Calculated properties

RPBE predicts that a (001) slab of cubic BiPb [Fm3̄m] (12.8 Å thick film) (remark: doubtful) has a density of states within about 0.2 eV of the Fermi energy of 0.578 states/eV per atom.

r²SCAN predicts that Pb substituting for As (site 2 of 2) in TiP-type ZrAs [P63/mmc] (1 in 16) has a density of states within about 0.4 eV of the Fermi energy of 0.355 states/eV per atom.